Crystal	Symmetry	Method	11 component of the elastic stiffness tensor in Voigt notation [GPa]	12 component of the elastic stiffness tensor in Voigt notation [GPa]	44 component of the elastic stiffness tensor in Voigt notation [GPa]
Cr4HfTa	F-43m, No. 216	DFT-r2SCAN	334	179	97.7